First-principles data

According to PBEsol, Fr5CuO2Se [P4/mmm] has a min. optical phonon freq. at Γ (imag. as negative) of 17.88 cm^-1. At the rVV10 level, In₃GaSe₂S₂ [R3m] (-1% biaxial strain parallel to (0001)) shows a min. optical phonon freq. at Γ (imag. as negative) of 20.10 cm^-1. At the PET-OMat-S (machine-learned potential) level, TiNiPd₂ [P4/mmm] (9 GPa) shows a min. optical phonon freq. at Γ (imag. as negative) of 139.1 cm^-1. At the PBEsol level, MgCuO₂ [P4/mmm] shows a min. optical phonon freq. at Γ (imag. as negative) of -215.1 cm^-1.